Simulation summary

the transition state of the gas-phase abstraction SiH3N(CH3)2 + OH → SiH2N(CH3)2 + H2O (doublet path) was studied in ωB97X-D3(BJ), where its magnitude of ν_imag equals 300 cm^-1, its r_Si–O (extra reactant–reactant bond) equals 2.91 Å, its MBO(Si–O) for the additional bond between reactants 1 and 2 equals 0.13, its Hirshfeld group charge Q of the atoms originating from the first reactant equals 0.09 e and its Nα − Nβ on the first reactant fragment equals 0.21.